Simulation summary

When the reaction SiH4* + F* → SiH3* + HF* on Ru/Si-terminated CsCl-type RuSi(110) precovered with 12.3 F per nm² (0.97 nm² cell) is calculated with rev-vdW-DF2 (remark: this method missed its lab check on clean surfaces' barriers; the surface itself rearranges; the layer rearranges into a lower form than its reference; an adsorbed state may be short-lived; only a state on top of the layer, and a chemisorbed one may have been missed; it may split as it lands; the layer has a lower arrangement that the search missed; may include a further rebuilding of the surface), the activation energy relative to the separately adsorbed reactants is 1.35 eV. We ran LAK on r²SCAN geometries on a Ga atom (bonded to 5 O; 3.79 Å from the defect) at two interstitial H from a split H2 (charge 0; as one H on metal and a hydroxyl; the metals nearest to either H are Zn at 1.6 Å, Ga at 2.4 Å, Zn at 2.5 Å, Ga at 2.6 Å and Zn at 2.7 Å) in InGaZnO4 (amorphous, low density, 5.53 g/cm³) (remark: such values missed their lab check; a learned potential made the glass) and found that its ⁷¹Ga NMR quadrupolar coupling parameter C_Q is 21.4 MHz.